Calculated properties

compound  space group  theory  incompressibility [GPa]
As₂BiMnO₈  No. 119  r2SCAN+U  118